Simulation summary

In5Ga2AsSb6 (space group Cm) by HSE06 -> calculated ε(lowest unoccupied) − ε(highest occupied) 0.025 eV